amorphous Ge32Sb21Te47 was studied in a learned potential, where its volumetric mass density equals 5.689 g/cm3, its atomic density (N) equals 31.49 atoms/nm³ and its mean coordination number (MCN) equals 3.166.
a-La2O3-SiO2-TiO2 (29.9 mol% La2O3 and 24.7 mol% TiO2, balance SiO2) was studied in r2SCAN+rVV10 (remark: a learned potential made the glass), where its volumetric mass density equals 4.741 g/cm3, its E equals 81.0 GPa, its average cation coordination number equals 5.82, its average bond length equals 2.197 angstrom and its formation energy equals -3.45 eV per atom.
Within r2SCAN meta-GGA, a-ZrO2-La2O3-TiO2 (20.5 mol% La2O3 and 12 mol% TiO2, balance ZrO2) (remark: a learned potential made the glass) is found to have a low-frequency dielectric constant of 23.1.
a-In2O3-GeO2-SiO2-SnO2 (28.2 mol% In2O3, 24.4 mol% SiO2 and 16.7 mol% SnO2, balance GeO2) was studied in r2SCAN meta-GGA (remark: a learned potential made the glass), where its low-frequency dielectric constant equals 12.6.
Within r2SCAN with HSE06's shift, a-Al2O3-HfO2-TiO2 (31.6 mol% Al2O3 and 25 mol% TiO2, balance HfO2) (remark: a learned potential made the glass) is found to have a calculated optical gap E_opt from Tauc extrapolation of 4.42 eV and a n(633 nm) of 1.962.
amorphous Si67Ge22P11 oxide was studied in r2SCAN meta-GGA (remark: a learned potential made the glass), where its low-frequency dielectric constant equals 4.28.
Within HSE06 hybrid DFT, amorphous Ge33Si17Ga6Se44 (remark: a learned potential made the glass) is found to have a calculated Eg excluding tail states of 1.95 eV.
Within r2SCAN with HSE06's shift, amorphous Ga2O3-doped ZnO (22.7 mol% Ga2O3) (remark: a learned potential made the glass) is found to have a n(633 nm) of 1.960.